Crystal & System & Method & Remark & E_TS relative to the separated reactants [eV] & Activation barrier relative to the adsorbed state [eV] \\
\hline
a-SiO₂ with a surface OH coverage of 4.1 per nm² & reaction [C2H2N3]* + Ru(tmm)(CO)3 → [C2H2N3]Ru(tmm)(CO)2* + CO (Ru(tmm)(CO)3 = tricarbonyl(trimethylenemethane)ruthenium) at a full inhibitor layer of 1,2,4-triazole (bound by triazole + OH* → C2H2N3* + H2O; 3.4 per nm²), 1.45 nm² periodic slab model & ωB97M-V//r2SCAN+rVV10 & not checked against measurements; an unconfirmed saddle; one patch of a glass that a learned potential made; the slab has a lower form & 1.17 & 1.81 \\